r2SCAN run on tetragonal Fe2Rh9Ir in No. 123 finished: calculated E_g (with SOC) = 0.00 eV
HSE06 run on Y4TaN5 in I4 finished: calculated E_g (with SOC) = 0.00 eV